Calculated properties

We ran HISS on intermetallic Rh₃Ga₄ in R-3m and found that its average DOS within approximately ±0.4 eV of the Fermi level is 0.332 states/eV per atom.
When the point defect V_{La}× in intermetallic La₃Co₂In₄ in P3 (27-atom supercell) is calculated with PBEsol, the average DOS within approximately ±0.4 eV of the Fermi level is 0.882 states/eV per atom, the spin polarization near the Fermi level is -3.81 %, the M_tot per cell is 0.525 Bohr magnetons and the max. atomic spin moment ms is 0.548 Bohr magnetons.
When the (110) surface plane of Nb₅S₂ (niobium sulfide) in I4/mmm (d_slab = 11.8 Å) is calculated with SCAN+rVV10 (remark: doubtful: it includes the strain energy of another functional's geometry), the surface energy is 1.78 J/m².
When the point defect Au_{Ti} in L12 Pd₃Ti (substituted fraction x = 1/8) is calculated with PBEsol (remark: doubtful), the ΔE_sub is 1.77 eV.
When intermetallic Ti₂Pt₃Zn₂ in R-3m is calculated with optPBE-vdW, the V/N is 16.7 A^3/atom.
We ran HSE06 on a neutral Se vacancy in NiSe2V2O10 in P-1 (30-atom cell, from the pure elements) (remark: doubtful: it includes the strain energy of another functional's geometry) and found that its defect formation enthalpy ΔHf is 5.62 eV.
We ran PBEsol on Sc₃AsTe in P2₁/m and found that its minimum optical phonon frequency ω_min at the Γ point (imaginary modes negative) is 77.62 cm-1.
When BiTeS (010) in C2/m (d_slab = 8.5 Å) is calculated with PBEsol, the nearest-neighbor distance averaged over all atoms is 2.699 Å, the extent of the slab's atomic coordinates along the surface normal is 7.018 Å and the shortest interatomic distance is 2.577 Å.
We ran r²SCAN+rVV10 on the point defect Mo_{Cu} in Cu₃N (copper nitride) in Pm-3m (substituted fraction x = 1/24) (remark: doubtful: the moment doesn't fit the electron count, so bands are partly filled on this k-mesh) and found that its M_tot per cell is 1.148 Bohr magnetons and its max. atomic spin moment ms is 0.570 Bohr magnetons.
When the (001) surface plane of CoNi₂Se₄ (cobalt nickel selenide) in C2/m (d_slab = 10.6 Å) is calculated with HSE06 (remark: doubtful: it includes the strain energy of another functional's geometry), the surface energy is 0.85 J/m².
We ran mBEEF on a neutral Ga interstitial in Sr2IrGa2 in C2/m (30-atom cell) and found that its average DOS within approximately ±0.4 eV of the Fermi level is 0.615 states/eV per atom.
When Au2Ag3 in R-3m is calculated with PET-MAD-S 1.6 (machine-learned potential), the minimum optical phonon frequency ω_min at the Γ point (imaginary modes negative) is 32.21 cm-1.
When the point defect Pb_{Bi} in SrBi₂Al₂O₇ (strontium bismuth aluminum oxide) in R32 (substituted fraction x = 1/8) is calculated with optB88-vdW (remark: doubtful: it includes the strain energy of another functional's geometry), the ΔE_sub is 1.33 eV.
We ran TM on the point defect Cuᵢ× in ordered Sn₀.₁₂₅Si₀.₈₇₅ in P2₁/m (32-atom supercell) and found that its average DOS within approximately ±0.4 eV of the Fermi level is 0.159 states/eV per atom.
When an atomically thin sheet of PtSnS₂Se₂ in C2/m (1-layer slab) is calculated with LDA (remark: doubtful), the EA is 4.88 eV.
When CdPb₅Se₃Te₃ in P1 is calculated with HSE06, the computed largest spacing between adjacent energy levels near the Fermi level is 1.056 eV and the computed gap between the highest occupied and lowest unoccupied levels is 1.056 eV.
We ran PBEsol on intermetallic TiNiAl₂ (110) in P4/mmm (d_slab = 8.0 Å) and found that its surface energy is 1.91 J/m².
When the point defect Co_{Ag}× in intermetallic CoAgAl₂ in Fm-3m (32-atom supercell) is calculated with PBEsol, the average DOS within approximately ±0.4 eV of the Fermi level is 0.574 states/eV per atom.
We ran HSE06 on the (11-20) surface plane of CrAlF₆ (chromium aluminum fluoride) in R-3 (d_slab = 12.4 Å) and found that its valence band maximum below the vacuum level is 10.13 eV.
We ran N12-SX on CdGeO₃ (001) in C2/c (d_slab = 10.5 Å) and found that its computed Eg^dir is 3.153 eV.
We ran r2SCAN on Al₄GaAs₂Sb₃ (100) in I-4m2 (d_slab = 6.3 Å) and found that its computed VBM–CBM gap is 0.20 eV.
We ran rev-vdW-DF2 on a neutral Ge-on-P antisite in AuGeP2 in I-42d (32-atom cell, from the pure elements) (remark: doubtful: it includes the strain energy of another functional's geometry) and found that its defect formation enthalpy ΔHf is 0.14 eV.
When Mo₃WOs₂Te₈ (molybdenum tungsten osmium telluride) in P1 is calculated with CAM-B3LYP, the computed VBM–CBM gap is 3.11 eV.
We ran r2SCAN on Al₄PAsSb₂ (11-20) in P3m1 (d_slab = 6.2 Å) and found that its surface energy is 0.64 J/m².